Calculated properties

CdZnTe2 (P3m1)
functional: r²SCAN
hole eff. mass (directional harmonic avg.): 0.305 mₑ

Cs2AgGaCl6 (P-3m1)
functional: PW91
remark: doubtful
hole eff. mass (directional harmonic avg.): 4.771 mₑ

rhombohedral Ba2BiTaO6, (0001)-plane biaxial strain: -1%
functional: vdW-DF2
hole eff. mass (directional harmonic avg.): 0.474 mₑ
E_strain: 2.252 meV atom⁻¹
mean biaxial stress (tension positive): -2.113 GPa

Na2Li2OS (R3m)
functional: r²SCAN
remark: doubtful
hole eff. mass (directional harmonic avg.): 0.996 mₑ

ZrCl4 (P2/c)
functional: optB88-vdW
remark: doubtful
hole eff. mass (directional harmonic avg.): 1.553 mₑ

Cd7ZnSe8 (P3m1), [11-20]–[0001] shear strain: +2.4%
functional: GGA-PBEsol
hole eff. mass (directional harmonic avg.): 0.171 mₑ
E_strain: 0.663 meV atom⁻¹
stress in shear: 0.319 GPa

CsCl-type cesium auride
functional: GGA-PBE
hole eff. mass (directional harmonic avg.): 0.231 mₑ

Cd2Mg2S3Te (P3m1)
functional: optB88-vdW
hole eff. mass (directional harmonic avg.): 0.302 mₑ

rutile tin dioxide, (001)-plane biaxial strain: -1%
functional: GGA-PBE
hole eff. mass (directional harmonic avg.): 1.426 mₑ
E_strain: 2.298 meV atom⁻¹
mean biaxial stress (tension positive): -2.689 GPa

aluminum tantalate (AlTaO4) (Pbcn), (001) biaxial strain, ε∥ = +1%, ε⊥ = 0
functional: GGA-PBEsol
hole eff. mass (directional harmonic avg.): 1.469 mₑ
E_strain: 3.224 meV atom⁻¹
mean biaxial stress (tension positive): 5.580 GPa

Cs4ZnPAs (R3m)
functional: r²SCAN
hole eff. mass (directional harmonic avg.): 1.276 mₑ

Si2GeO6 (C222), (001) biaxial strain, ε∥ = +2%, ε⊥ = 0
functional: LDA
remark: doubtful
hole eff. mass (directional harmonic avg.): 2.744 mₑ